W2Ru3Al (P4/mmm) by MS2 => density of states within about 0.2 eV of the Fermi level 0.777 states/eV per atom
ScRh2PtB (P4/mmm) by DFT-r2SCAN => density of states within about 0.2 eV of the Fermi level 0.047 states/eV per atom